Q: What does r2SCAN on HSE06 geometries give for the Mg–F complex (Mg(Zn)–F(i)) in indium gallium zinc oxide InGaZnO4 (space group P2/m) (Ga and Zn ordered in rows, charge 0, spin 1/2, about C1 symmetry, nucleus: Ga with 5 O at 1.88 to 2.12 Å, 3.55 Å from the atom with the most spin) (remark: a lower, rearranged state exists; the isotropic part lacks core polarization; in a test radical the isotropic part was over 25% off the all-electron value)?
A: The A_iso(⁶⁹Ga) is -40.6 MHz and the b(⁶⁹Ga) (axial hf term, A∥ = a + 2b) is 2.75 MHz.

Task: estimate the r2SCAN on HSE06 geometries result for a substitutional Mn impurity at the Ga site in gallium nitride GaN (charge 0, spin 2, about C3v symmetry, nucleus: Ga with 4 N at 1.95 to 1.96 Å, 3.17 Å from the atom with the most spin, mean of 3 alike) (remark: the isotropic part lacks core polarization; in a test radical the isotropic part was over 25% off the all-electron value).
Answer: A_iso(⁶⁹Ga) 8.12 MHz and b(⁶⁹Ga) (axial hf term, A∥ = a + 2b) 0.53 MHz

Task: estimate the PBEsol on HSE06 geometries result for P on O's site in beta-Ga2O3 (space group C2/m) (charge 0, spin 1/2, on the O site with 3 Ga at a mean 1.91 Å, about Cs symmetry, nucleus: Ga with 5 O at 1.95 to 2.18 Å and 1 P at 2.27 Å, 2.27 Å from the atom with the most spin, mean of 2 alike) (remark: this charge is never the stable one; the isotropic part lacks core polarization).
Answer: A_iso(⁶⁹Ga) 36.3 MHz and b(⁶⁹Ga) (axial hf term, A∥ = a + 2b) 5.35 MHz

Task: estimate the PBEsol on HSE06 geometries result for the vacancy–vacancy complex (Vac(Ga)–Vac(P)) in gallium phosphide GaP (charge -1, spin 1/2, about Cs symmetry, nucleus: Ga with 3 P at 2.31 to 2.32 Å, 4.21 Å from the atom with the most spin) (remark: this charge is never the stable one; the isotropic part lacks core polarization).
Answer: A_iso(⁶⁹Ga) 48.7 MHz and b(⁶⁹Ga) (axial hf term, A∥ = a + 2b) 27.2 MHz